DFT results

## CaAgF3(010) slab (space group Pnma), half a plane of AgF termination above F
DFT-r2SCAN results
change in distance of the outermost Ag atoms from the slab midplane on relaxation: -0.28 Å
change in distance of the outermost F atoms from the slab midplane on relaxation: -0.02 Å

## kusachiite (Bi2CuO4), (110) surface, half a plane of Bi termination above 2 O, from the bulk band edges
DFT-r2SCAN results
EA: 2.61 eV